SnNiRuSi (Pmn2_1, #31) by DFT-r2SCAN => electronic DOS in a window of about ±0.2 eV centered on the Fermi energy 0.410 states/eV per atom
TaMoSe4 (P-6m2), +1.6% uniaxial strain along [11-20] by rev-vdW-DF2 => electronic DOS in a window of about ±0.2 eV centered on the Fermi energy 0.437 states/eV per atom
Hg2TeS (R-3m, #166), lattice fixed to that of Ga2TeS by DFT-PBE => electronic DOS in a window of about ±0.2 eV centered on the Fermi energy 0.489 states/eV per atom, mean carrier speed at the Fermi energy 6.789 10⁵ m/s
PtIrTi2Si4 (Pm, #6), uniaxial [010] strain of +0.5% by r²SCAN+rVV10 => electronic DOS in a window of about ±0.2 eV centered on the Fermi energy 0.419 states/eV per atom
PbAuNi2 (Fm-3m, #225), lattice fixed to that of Ni2AuSn by revPBE => electronic DOS in a window of about ±0.2 eV centered on the Fermi energy 0.649 states/eV per atom, mean carrier speed at the Fermi energy 5.468 10⁵ m/s, maximum site-projected spin moment 0.000 Bohr magnetons
SnSiGe2 (P3m1, #156) by optB86b-vdW => electronic DOS in a window of about ±0.2 eV centered on the Fermi energy 0.083 states/eV per atom
cubic VCaO3 by DFT-PBE => electronic DOS in a window of about ±0.2 eV centered on the Fermi energy 0.323 states/eV per atom, near-EF spin polarization 13.87 %
GeSn2C2 (Imm2) by r²SCAN+rVV10 => electronic DOS in a window of about ±0.2 eV centered on the Fermi energy 0.327 states/eV per atom
ReWS4 (P-6m2, #187) by DFT-r2SCAN => electronic DOS in a window of about ±0.2 eV centered on the Fermi energy 0.378 states/eV per atom, near-EF spin polarization 71.69 %, maximum site-projected spin moment 0.806 Bohr magnetons
Hf2S (P6_3/mmc, #194), at 8 gigapascals by DFT-r2SCAN (remark: doubtful: the average over energy may be far from the value at the Fermi level itself, and can even change the other way) => electronic DOS in a window of about ±0.2 eV centered on the Fermi energy 0.360 states/eV per atom
MoW4N5 (Cm, #8), uniaxial [100] strain of +1% by DFT-PBE => electronic DOS in a window of about ±0.2 eV centered on the Fermi energy 0.548 states/eV per atom, energy difference ΔE with respect to the unstrained lattice 1.194 meV atom⁻¹, uniaxial stress (tension positive) 3.798 GPa
TaOS (Cmmm), at 4 GPa by DFT-PBE => electronic DOS in a window of about ±0.2 eV centered on the Fermi energy 0.493 states/eV per atom